[r2SCAN+U and HSE06] Ti3O5F in P-1: static dielectric constant = 43
[r2SCAN and r2SCAN+rVV10] SrY₂Te₄ in P2/m: static dielectric constant = 14
[r2SCAN and r2SCAN+rVV10] Mg₂CdZnSe₄ in I4̄2m: static dielectric constant = 8
[DFT-r2SCAN] YRhTe in F-43m: static dielectric constant = 19
[r2SCAN+U and HSE06] CaY₂MoO₆ in P1: static dielectric constant = 14
[DFT-r2SCAN] La₂ReO₅ in I4/m: static dielectric constant = 20
[r2SCAN+U and HSE06] Na₂Fe(SO₄)₂·2H₂O in P2₁/c: static dielectric constant = 7
[r2SCAN+U and HSE06] TlMnF₄·H₂O in C2/c: static dielectric constant = 11
[DFT-r2SCAN] MgPtO3 in R3c: static dielectric constant = 11
[DFT-r2SCAN] PbFCl-type PrOCl in P4/nmm: static dielectric constant = 13
[r2SCAN and r2SCAN+rVV10] Ba2ErCl7 in P21/c: static dielectric constant = 9
[r2SCAN and r2SCAN+rVV10] Ag₂CdSnSeS₃ in Cm: static dielectric constant = 10
[r2SCAN and r2SCAN+rVV10] Pd(NO₃)₂ in P2₁/c: static dielectric constant = 5
[r2SCAN+U and HSE06] TiTa₂O₆ in P4₂/mnm: static dielectric constant = 34
[r2SCAN and r2SCAN+rVV10] ZnGaAlTe₃Se in P1: static dielectric constant = 10
[r2SCAN and r2SCAN+rVV10] SrMgTe2 in R-3m: static dielectric constant = 14
[r2SCAN and r2SCAN+rVV10] Sr₄Te₂SeS in P2/m: static dielectric constant = 11
[r2SCAN+U and HSE06] Mn₃Fe₄V₆O₂₄ in P1̄: static dielectric constant = 14
[r2SCAN and r2SCAN+rVV10] SrCa₂Se₃ in P3̄m1: static dielectric constant = 11
[r2SCAN and r2SCAN+rVV10] BaSrAuSb in F4̄3m: static dielectric constant = 27
[r2SCAN and r2SCAN+rVV10] YInS3 in Ama2: static dielectric constant = 10
[DFT-r2SCAN] ordered Hf₀.₅Zr₀.₅O₂ in I4₁/a: static dielectric constant = 74; vs expt.: Hf0.5Zr0.5O2 (alloy, mixed orthorhombic/tetragonal): static permittivity = 36 (298 K, 10 nm ALD film, oxygen-rich (10 s ozone dose), 1 kHz, zero bias, small-signal capacitance)
[r2SCAN and r2SCAN+rVV10] Ag₃CuIn₄Te₈ in P4̄: static dielectric constant = 13
[DFT-r2SCAN] Rb₂Pd₃S₄ in Fmmm: static dielectric constant = 10